Al4 Au8 Y1 [No. 12], neutral carbon interstitial, 26-atom host supercell
functional: MS1
N(E) within ~0.4 eV of E$_F$: 0.300 states/eV per atom

CdSn7O8 [Pmm2]
functional: r2SCAN+rVV10
unit-cell edge length a: 3.765 angstrom
b-axis length: 15.17 angstrom
lattice parameter c: 4.697 angstrom

Pd5 Ta1 Zn4 [No. 123], (1 1 0) facet, 8.0 Å thick film
functional: r2SCAN
N(E) within ~0.2 eV of E$_F$: 0.499 states/eV per atom

Mo3 Se6 Ta1 Te2 [No. 156], chlorine-for-selenium substitution (site 1 of 6), substituted fraction x = 1/18
functional: HSE06
largest atomic spin magnetic moment: 0.475 μ_B

Au1 Ni2 Sn1 [No. 139], indium-for-tin substitution, substituted fraction x = 1/8
functional: SG4
N(E) within ~0.4 eV of E$_F$: 0.552 states/eV per atom

WPd2 [Immm], (100) surface, 4.1 Å film
functional: PET-OMat-S (machine-learned potential)
E$_{surf}$: 2.19 J m⁻²

Ga1 Zn1 Zr4 [No. 124], (1 0 1) facet, 4.1 Å thick film
functional: HSE06
electron work function: 3.65 eV

As2 Cs1 In1 Mg1 [No. 12], neutral arsenic-site vacancy (5-fold site), 30 atoms per supercell, pure elements as reference
functional: PET-OMat-S (machine-learned potential)
defect formation energy: 2.13 eV

La1 Si4 Sr1 [No. 119], tantalum-for-strontium substitution, substituted fraction x = 1/9
functional: r2SCAN-L
N(E) within ~0.4 eV of E$_F$: 0.359 states/eV per atom

ordered Ta$_{0.5}$Nb$_{2.5}$Te$_4$ [No. 6]
functional: PET-OMat-S (machine-learned potential)
bulk modulus B: 59 GPa

As3 Be4 Na1 [No. 123], lithium-for-sodium substitution, substituted fraction x = 1/8
functional: r2SCAN+D3(BJ)-ATM
substitutional energy: 0.47 eV

orthorhombic barium disilicide, titanium-for-barium substitution (9-fold site), substituted fraction x = 1/8
functional: HSE06
calculated max. energy gap near E$_F$: 0.991 eV
calculated gap between the highest occupied and lowest unoccupied levels: 0.991 eV
net spin magnetic moment per cell: 2 μ_B
largest atomic spin magnetic moment: 1.719 μ_B
measured: undoped BaSi2 (orthorhombic, BaSi2 type, Pnma): band gap = 1.3 eV (300 K, indirect; one of two listed values)

Al3 Au1 La3 [No. 12], neutral gold-on-aluminum antisite (next to 2 Al), 42 atoms per supercell, pure elements as reference
functional: MACE-MPA-0 (machine-learned potential)
defect formation energy: -0.76 eV

As3 Fe4 P1 Se4 [No. 1]
functional: r2SCAN
calculated energy band gap: 0.46 eV

Ta4Nb3W3 [Amm2]
functional: PBEsol
V/N: 16.9 Å3/atom

Al3 La3 Pd1 Si2 [No. 157], neutral nitrogen interstitial, 27-atom host supercell
functional: r2SCAN
maximum displacement of a host atom from its unrelaxed position: 0.428 angstrom

Cl2 Mn1 O2 Sn2 [No. 12]
functional: HSE06
remark: not the ground state
magnetic moment: 0.71 μ_B/atom

Al1 Co2 Cu2 [No. 139], (0 0 1) facet, 14.2 Å thick film
functional: PBEsol
electron work function: 4.60 eV

Hf1 In1 Pt1 Rh1 [No. 119]
functional: r2SCAN
formation energy from the elements: -0.87 eV per atom

Al2 C4 Ta5 W1 [No. 164], neutral tantalum-site vacancy (site 3 of 3), 48-atom host supercell
functional: r2SCAN
average nearest-neighbor outward relaxation at the defect site: 0.045 angstrom
maximum displacement of a host atom from its unrelaxed position: 0.079 angstrom

Al2 Cu1 Ni2 Ti1 [No. 38], neutral copper-on-titanium antisite, 24-atom host supercell
functional: LDA
N(E) within ~0.4 eV of E$_F$: 0.627 states/eV per atom

Ni3 Ta2 [No. 129], (1 1 0) facet, 4.4 Å thick film
functional: r2SCAN
E$_{surf}$: 2.32 J m⁻²

Ga3 Zn3 Zr2 [No. 47], silicon-for-gallium substitution (next to 2 Ga, 6 Zn and 4 Zr), substituted fraction x = 1/12
functional: r2SCAN
substitutional energy: 0.31 eV

V4Cr5 [I4/mmm], (110) surface, 12.2 Å film
functional: mBEEF
N(E) within ~0.2 eV of E$_F$: 0.877 states/eV per atom